Computed values

r2SCAN+rVV10 run on C14H8I2N4 (space group P2_1/c, no. 14) finished: mean atoms-in-molecules (AIM) basin volume for C = 11.3 Å^3, mean atoms-in-molecules (AIM) basin volume for H = 6.3 Å^3, mean atoms-in-molecules (AIM) basin volume for N = 19.7 Å^3, mean atoms-in-molecules (AIM) basin volume for I = 41.9 Å^3
r2SCAN meta-GGA run on InGa5Sn (space group P4/mmm) finished: mean atoms-in-molecules (AIM) basin volume for In = 20.9 Å^3, mean atoms-in-molecules (AIM) basin volume for Ga = 20.1 Å^3, mean atoms-in-molecules (AIM) basin volume for Sn = 28.1 Å^3
r2SCAN meta-GGA run on SrCo4In2Ge4 (space group I-42m, no. 121) finished: mean atoms-in-molecules (AIM) basin volume for Sr = 17.0 Å^3, mean atoms-in-molecules (AIM) basin volume for Co = 13.3 Å^3, mean atoms-in-molecules (AIM) basin volume for In = 19.4 Å^3, mean atoms-in-molecules (AIM) basin volume for Ge = 18.4 Å^3
r2SCAN meta-GGA run on Li2PbSiSe3S (space group Cm) finished: mean atoms-in-molecules (AIM) basin volume for Li = 4.0 Å^3, mean atoms-in-molecules (AIM) basin volume for Pb = 26.5 Å^3, mean atoms-in-molecules (AIM) basin volume for Si = 7.3 Å^3, mean atoms-in-molecules (AIM) basin volume for Se = 36.4 Å^3, mean atoms-in-molecules (AIM) basin volume for S = 32.5 Å^3
r2SCAN meta-GGA run on ZrIrAl5 (space group P4/mmm, no. 123) finished: mean atoms-in-molecules (AIM) basin volume for Zr = 16.2 Å^3, mean atoms-in-molecules (AIM) basin volume for Ir = 39.8 Å^3, mean atoms-in-molecules (AIM) basin volume for Al = 12.6 Å^3
r2SCAN meta-GGA run on Ti2FeAu (space group P4/mmm, no. 123) finished: mean atoms-in-molecules (AIM) basin volume for Ti = 10.5 Å^3, mean atoms-in-molecules (AIM) basin volume for Fe = 17.1 Å^3, mean atoms-in-molecules (AIM) basin volume for Au = 23.1 Å^3
r2SCAN meta-GGA run on SrMg4In8 (space group I4/mmm, no. 139) finished: mean atoms-in-molecules (AIM) basin volume for Sr = 22.2 Å^3, mean atoms-in-molecules (AIM) basin volume for Mg = 8.0 Å^3, mean atoms-in-molecules (AIM) basin volume for In = 34.2 Å^3
r2SCAN meta-GGA run on PuRh3B2 (space group P6/mmm, no. 191) finished: mean atoms-in-molecules (AIM) basin volume for Pu = 18.6 Å^3, mean atoms-in-molecules (AIM) basin volume for Rh = 15.2 Å^3, mean atoms-in-molecules (AIM) basin volume for B = 7.4 Å^3
r2SCAN meta-GGA run on G-type La2Si2O7 finished: mean atoms-in-molecules (AIM) basin volume for La = 18.6 Å^3, mean atoms-in-molecules (AIM) basin volume for Si = 2.8 Å^3, mean atoms-in-molecules (AIM) basin volume for O = 16.2 Å^3
r2SCAN+U run on Ba2CuMgSb2F14 (space group P-1) finished: mean atoms-in-molecules (AIM) basin volume for Ba = 24.7 Å^3, mean atoms-in-molecules (AIM) basin volume for Cu = 9.7 Å^3, mean atoms-in-molecules (AIM) basin volume for Mg = 4.9 Å^3, mean atoms-in-molecules (AIM) basin volume for Sb = 16.1 Å^3, mean atoms-in-molecules (AIM) basin volume for F = 14.8 Å^3
r2SCAN meta-GGA run on ω-Fe (space group P6/mmm) finished: mean atoms-in-molecules (AIM) basin volume for Fe = 12.3 Å^3
r2SCAN meta-GGA run on KTl4F5 (space group I4/m, no. 87) finished: mean atoms-in-molecules (AIM) basin volume for K = 17.9 Å^3, mean atoms-in-molecules (AIM) basin volume for Tl = 29.3 Å^3, mean atoms-in-molecules (AIM) basin volume for F = 15.7 Å^3
r2SCAN meta-GGA run on CuAlCl4 (space group P-42c, no. 112) finished: mean atoms-in-molecules (AIM) basin volume for Cu = 15.1 Å^3, mean atoms-in-molecules (AIM) basin volume for Al = 4.6 Å^3, mean atoms-in-molecules (AIM) basin volume for Cl = 32.0 Å^3
r2SCAN meta-GGA run on LuMnSi (space group Pnma, no. 62) finished: mean atoms-in-molecules (AIM) basin volume for Lu = 15.0 Å^3, mean atoms-in-molecules (AIM) basin volume for Mn = 15.3 Å^3, mean atoms-in-molecules (AIM) basin volume for Si = 23.3 Å^3
r2SCAN meta-GGA run on Li3Mg5GeSb3 (space group R3m) finished: mean atoms-in-molecules (AIM) basin volume for Li = 4.0 Å^3, mean atoms-in-molecules (AIM) basin volume for Mg = 7.8 Å^3, mean atoms-in-molecules (AIM) basin volume for Ge = 54.0 Å^3, mean atoms-in-molecules (AIM) basin volume for Sb = 59.4 Å^3
r2SCAN+rVV10 run on BaSrBi4 (space group Pm) finished: mean atoms-in-molecules (AIM) basin volume for Ba = 28.9 Å^3, mean atoms-in-molecules (AIM) basin volume for Sr = 21.1 Å^3, mean atoms-in-molecules (AIM) basin volume for Bi = 41.0 Å^3
r2SCAN meta-GGA run on Y4NiPd (space group C2/c, no. 15) finished: mean atoms-in-molecules (AIM) basin volume for Y = 21.5 Å^3, mean atoms-in-molecules (AIM) basin volume for Ni = 28.6 Å^3, mean atoms-in-molecules (AIM) basin volume for Pd = 38.7 Å^3
r2SCAN+rVV10 run on In2Se2S (space group C2/m) finished: mean atoms-in-molecules (AIM) basin volume for In = 18.7 Å^3, mean atoms-in-molecules (AIM) basin volume for Se = 33.6 Å^3, mean atoms-in-molecules (AIM) basin volume for S = 30.9 Å^3
r2SCAN meta-GGA run on ZnMn2S4 (space group Fd-3m, no. 227) finished: mean atoms-in-molecules (AIM) basin volume for Zn = 13.5 Å^3, mean atoms-in-molecules (AIM) basin volume for Mn = 10.0 Å^3, mean atoms-in-molecules (AIM) basin volume for S = 23.9 Å^3
r2SCAN meta-GGA run on Zn2Ga2Bi (space group I4/mmm, no. 139) finished: mean atoms-in-molecules (AIM) basin volume for Zn = 16.3 Å^3, mean atoms-in-molecules (AIM) basin volume for Ga = 18.2 Å^3, mean atoms-in-molecules (AIM) basin volume for Bi = 28.5 Å^3
r2SCAN+rVV10 run on C35H24N2O14Rh2 (space group P-1, no. 2) finished: mean atoms-in-molecules (AIM) basin volume for N = 12.0 Å^3, mean atoms-in-molecules (AIM) basin volume for H = 6.8 Å^3, mean atoms-in-molecules (AIM) basin volume for Rh = 12.9 Å^3, mean atoms-in-molecules (AIM) basin volume for C = 10.1 Å^3, mean atoms-in-molecules (AIM) basin volume for O = 17.0 Å^3
r2SCAN meta-GGA run on Y6Zn5Al (space group Cmmm) finished: mean atoms-in-molecules (AIM) basin volume for Y = 17.6 Å^3, mean atoms-in-molecules (AIM) basin volume for Zn = 27.5 Å^3, mean atoms-in-molecules (AIM) basin volume for Al = 30.8 Å^3
r2SCAN meta-GGA run on SrAg3Cd2 (space group P6/mmm, no. 191) finished: mean atoms-in-molecules (AIM) basin volume for Sr = 21.1 Å^3, mean atoms-in-molecules (AIM) basin volume for Ag = 23.9 Å^3, mean atoms-in-molecules (AIM) basin volume for Cd = 22.2 Å^3
r2SCAN meta-GGA run on BaNd2PdO5 (space group P4/mbm, no. 127) finished: mean atoms-in-molecules (AIM) basin volume for Ba = 23.2 Å^3, mean atoms-in-molecules (AIM) basin volume for Nd = 15.6 Å^3, mean atoms-in-molecules (AIM) basin volume for Pd = 16.6 Å^3, mean atoms-in-molecules (AIM) basin volume for O = 12.9 Å^3
r2SCAN meta-GGA run on TlYSi2O6 (space group C2/c) finished: mean atoms-in-molecules (AIM) basin volume for Tl = 24.9 Å^3, mean atoms-in-molecules (AIM) basin volume for Y = 12.4 Å^3, mean atoms-in-molecules (AIM) basin volume for Si = 2.9 Å^3, mean atoms-in-molecules (AIM) basin volume for O = 15.5 Å^3
r2SCAN meta-GGA run on K3In2RhO6 (space group C2/m, no. 12) finished: mean atoms-in-molecules (AIM) basin volume for K = 16.8 Å^3, mean atoms-in-molecules (AIM) basin volume for In = 12.3 Å^3, mean atoms-in-molecules (AIM) basin volume for Rh = 12.8 Å^3, mean atoms-in-molecules (AIM) basin volume for O = 13.0 Å^3
r2SCAN meta-GGA run on Ba3Al4 (space group Immm) finished: mean atoms-in-molecules (AIM) basin volume for Ba = 33.9 Å^3, mean atoms-in-molecules (AIM) basin volume for Al = 36.9 Å^3
r2SCAN meta-GGA run on Sc2Ir6C (space group Fm-3m, no. 225) finished: mean atoms-in-molecules (AIM) basin volume for Sc = 9.0 Å^3, mean atoms-in-molecules (AIM) basin volume for Ir = 17.1 Å^3, mean atoms-in-molecules (AIM) basin volume for C = 6.5 Å^3
r2SCAN meta-GGA run on AgIn3 (space group R-3m, no. 166) finished: mean atoms-in-molecules (AIM) basin volume for Ag = 21.8 Å^3, mean atoms-in-molecules (AIM) basin volume for In = 24.3 Å^3
r2SCAN meta-GGA run on orthorhombic perovskite ScAlO3 finished: mean atoms-in-molecules (AIM) basin volume for Sc = 8.2 Å^3, mean atoms-in-molecules (AIM) basin volume for Al = 3.1 Å^3, mean atoms-in-molecules (AIM) basin volume for O = 11.7 Å^3
r2SCAN meta-GGA run on Y2Rh5ZnGa2 (space group P4/mbm, no. 127) finished: mean atoms-in-molecules (AIM) basin volume for Y = 14.1 Å^3, mean atoms-in-molecules (AIM) basin volume for Rh = 19.7 Å^3, mean atoms-in-molecules (AIM) basin volume for Zn = 13.2 Å^3, mean atoms-in-molecules (AIM) basin volume for Ga = 12.1 Å^3
r2SCAN meta-GGA run on Hf2Mn (space group Cmcm, no. 63) finished: mean atoms-in-molecules (AIM) basin volume for Hf = 20.1 Å^3, mean atoms-in-molecules (AIM) basin volume for Mn = 19.0 Å^3